DFT results

[PBEsol] orthorhombic RbCsSe2 in Pmc21: volume = 34.5 Å³/atom
[SevenNet-l3i5+D3(BJ) (machine-learned potential)] rhombohedral lithium hexachlorohafnate in R-3: volume = 22.0 Å³/atom
[TM] rhombohedral AgCaSeCl in R-3m (remark: doubtful: it includes the strain energy of another functional's geometry): formation energy = -1.45 eV/atom
[GFN1-xTB (tight binding)] rhombohedral AlGaP2 in R3m, ε_biax = +0.75% in the (0001) plane: lowest optical phonon at the zone centre (negative if imaginary) = 82.68 cm⁻¹
[PBEsol] orthorhombic Pb2Cs2I5Br in Amm2: formation energy = -1.23 eV/atom
[PBEsol] orthorhombic NiPtFe4 in Cmmm: bulk modulus = 191 GPa
[HISS] cubic Ti3ScN4 in Pm-3m: volume = 9.6 Å³/atom
[PET-MAD-S 1.6 (machine-learned potential)] orthorhombic ZnAu2CaSr in Imm2, uniaxial strain ε = +1% along [001] (remark: without LO-TO splitting): highest zone-center phonon frequency = 157 cm-1
[r2SCAN] orthorhombic Ca3GeF2 in Cmcm: density = 2.976 g/cm³, mean distance to the nearest neighbour = 2.430 Å, lattice constant a = 8.766 Å, lattice constant b = 11.68 Å, lattice constant c = 5.034 Å, mean distance from the Ge site to its 8 nearest neighbours = 3.261 Å
[r2SCAN] rhombohedral Zn2BeMgTe4 in R3m, ε_biax = -0.8% in the (10-10) plane: lowest optical phonon at the zone centre (negative if imaginary) = 33.50 cm⁻¹
[PBEsol] orthorhombic AlSc2BiN4 in Pmmm: shear modulus (Hill average) = 105.9 GPa, Young's modulus (Hill average) = 266.6 GPa, Poisson's ratio (Hill average) = 0.259, longitudinal speed of sound in a polycrystal = 6.984 km/s, transverse speed of sound in a polycrystal = 3.982 km/s, elastic Debye temperature = 577.5 K
[EAM (force field)] cubic Cu3Ti in Pm-3m: lowest optical phonon at the zone centre (negative if imaginary) = 143.3 cm⁻¹
[HSE12s] tetragonal TiNbGe in I4/mmm, with the lattice vectors of HfTiGe: lowest optical phonon at the zone centre (negative if imaginary) = 79.06 cm⁻¹
[PBEsol] orthorhombic Zn4SeTe3 in Amm2 (remark: without LO-TO splitting): highest zone-center phonon frequency = 196 cm-1
[MACE-MPA-0 (machine-learned potential)] orthorhombic InGaPSb in I212121: formation energy = -0.19 eV/atom
[PET-OMat-S (machine-learned potential)] tetragonal AlGa2P2As in I-4m2, under 4 GPa: volume = 20.7 Å³/atom
[rev-vdW-DF2] rhombohedral Te2Se in R3m, ε_biax = -2.4% in the (0001) plane: energy relative to the unstrained cell = 8.268 meV/atom, mean in-plane stress, positive in tension = -1.850 GPa
[PBEsol+DMFT] orthorhombic TiNaKRbOF5 in Imm2: largest lasting moment of a d shell in the paramagnet = 0.000 μB, largest instantaneous moment of a d shell = 1.107 μB
[r2SCAN] orthorhombic InGa3NAs3 in Amm2: lowest optical phonon at the zone centre (negative if imaginary) = 22.75 cm⁻¹
[HSE06] tetragonal Ru4FeMnTa2 in I4/mmm: volume = 14.6 Å³/atom
[PBEsol+SOC] orthorhombic AlMgZr2 in Cmmm (remark: doubtful: it includes the strain energy of another functional's geometry): formation energy = -0.19 eV/atom
[rev-vdW-DF2] cubic Al4Sb3P in P-43m: formation energy = -0.24 eV/atom
[LDA] YMnSi in P4/nmm: net magnetic moment = 0.66 μB/atom
[HSE06] rhombohedral Ga4InSb2As3 in R3m (remark: doubtful: it includes the strain energy of another functional's geometry): formation energy = -0.29 eV/atom
[r2SCAN] monoclinic Li2Ag4CaSr5 in C2/m: mean distance from the Li site to its 8 nearest neighbours = 3.476 Å
[HSE06] YMn2Ga2 in I4/mmm (remark: not the ground state): formation energy = -0.40 eV/atom
[PBEsol] CrB-type AlHf: density of states within about 0.2 eV of the Fermi level = 0.580 states/eV per atom, mean Fermi velocity = 4.726 10⁵ m/s, shear modulus (Hill average) = 77.20 GPa, Young's modulus (Hill average) = 191.8 GPa, Poisson's ratio (Hill average) = 0.242, longitudinal speed of sound in a polycrystal = 4.959 km/s
[MACE-MPA-0 (machine-learned potential)] LaZrTaO6 in P-31c: shear modulus (Hill average) = 54.84 GPa, Young's modulus (Hill average) = 144.8 GPa, elastic constant C11 = 251.7 GPa, elastic constant C12 = 126.1 GPa, elastic constant C13 = 88.08 GPa, elastic constant C33 = 154.8 GPa
[r2SCAN] Ba2N2H in C2/c, +2% biaxial strain in the (001) plane, other dimensions held: mean distance to the nearest neighbour = 2.133 Å, shortest distance from N to its first shell of neighbours = 1.280 Å, longest distance from N to its first shell of neighbours = 1.280 Å
[PET-MAD-S 1.6 (machine-learned potential)] Sc4InAl2N7 in R3m: volume = 10.6 Å³/atom
[MS1] tetragonal Cd4RbP2As in P4/mmm: formation energy = -0.19 eV/atom
[SOGGA] orthorhombic VZnCaO4 in Imma (remark: doubtful: the cell and its end members may not have kept one structure): energy of mixing from Ca2VO4 and Zn2VO4 in the Fd-3m structure = 10.10 meV/atom